PBEsol gives V_Pd⁰ in intermetallic Co3Pd (P4/mmm, No. 123) (in the cobalt-rich limit, using a cell of 32 atoms) a formation energy of 1.83 eV.
rVV10 gives V_Te⁰ (site 3 of 6) in TiMo3Se2Te6 (P3m1, No. 156) (36-atom supercell) an electronic density of states near the Fermi level (within about 0.4 eV) of 0.436 states/eV per atom.
AM05 predicts that Si_Au⁰ in palladium gold silicide Pd2AuSi4 (R-3m, No. 166) (28-atom supercell) has an electronic density of states near the Fermi level (within about 0.4 eV) of 0.317 states/eV per atom.
r2SCAN predicts that the gadolinium yttrium scandium oxide GdY3Sc4O12 (Pm, No. 6) (remark: doubtful) has a CBM effective mass of 3.18 m_0.